First-principles data

ligand-exchange pathway from CuCl + SiH$_2$Cl$_2$ to CuH + SiHCl$_3$ in the gas phase by transition-state theory with Eckart tunneling on PW6B95-D3(BJ)//ωB97X-D3(BJ) (remark: not checked against measurements) -> log10 rate constant (cm3 molecule-1 s-1, 100 °C, high-P limit) -17.1, log10 rate constant (cm3 molecule-1 s-1, 200 °C, high-P limit) -16.3, log10 rate constant (cm3 molecule-1 s-1, 300 °C, high-P limit) -15.7, log10 rate constant (cm3 molecule-1 s-1, 400 °C, high-P limit) -15.3
monoclinic HfO$_2$ (#14), C atom occupying an O lattice site, 4-fold Hf-coordinated O site, mean distance 2.20 Å, total magnetic moment 0 μB for q = 0 and 1 μB for q = -1 by HISS (remark: one charge is never the lowest (negative U); a lower electronic state was found; such values missed their lab check) -> relaxation energy in charge state 0, from the equilibrium geometry of charge state -1 2.06 eV
a-InGaZnO$_4$ (cooling rate 270 K/ps), O atom (bonded to 2 In and 2 Ga; to 2 In, 1 Ga and 1 Zn without the defect; 3.94 Å from the defect) at an O vacancy holding one H (charge -1; as H on metal; the missing O was bonded to 1 In, 1 Ga and 1 Zn; nearest metals Zn at 1.6 Å, In at 2.0 Å, Ga at 2.5 Å, Zn at 3.1 Å and Zn at 3.5 Å) by r2SCAN (remark: such values missed their lab check; a learned potential made the glass; it may ionize in a larger cell; metals trap two of the electrons, and in HSE06 such forms are almost never as stable as charge +1; includes a lasting rearrangement of the glass) -> electric quadrupole coupling constant C_Q of the O-17 nucleus 1.30 MHz, η (EFG) 0.88
amorphous GaZnO_x (Ga/Zn = 1/2), O atom (bonded to 2 Ga and 1 Zn; 2.68 Å from the defect) at an O vacancy holding one H (charge +1; as H on metal; the missing O was bonded to 1 Ga and 3 Zn; nearest metals Ga at 1.8 Å, Zn at 1.9 Å, Zn at 2.4 Å, Zn at 3.0 Å and Zn at 3.2 Å) by r2SCAN (remark: such values missed their lab check; a learned potential made the glass; the sign means little, as η is near 1) -> electric quadrupole coupling constant C_Q of the O-17 nucleus -4.40 MHz, η (EFG) 0.95